Computed values

Ba5Te3I3 in C2/m (start: r²SCAN) was studied in G0W0@r2SCAN, where its Fermi-level renormalisation factor Z from single-shot GW on r²SCAN equals 0.619, its G0W0 band narrowing at the Fermi level (r2SCAN starting point) equals -5 % and its occupied bandwidth from G₀W₀ on top of r²SCAN equals 0.49 eV. Within G0W0@r2SCAN, Sc3PbC in Pm-3m (start: r²SCAN) is found to have a Fermi-level renormalisation factor Z from single-shot GW on r²SCAN of 0.66, a G0W0 band narrowing at the Fermi level (r2SCAN starting point) of 0.00 % and an occupied bandwidth from G₀W₀ on top of r²SCAN of 5.02 eV.